r2SCAN+rVV10 run on MgTeO3 [P1, #1] finished: magnetization M = 0.0 μ_B/atom